Calculated properties

[r²SCAN+rVV10//rev-vdW-DF2] chd adsorbed on Ru(0001) precovered with 1.3 cod per nm², 1.59 nm² cell, chd: 1,3-cyclohexadiene, cod: 1,5-cyclooctadiene (remark: the same calculation in rev-vdW-DF2 missed its lab check on clean surfaces; an adsorbed state may be short-lived): adsorption energy (negative if bound) = -2.39 eV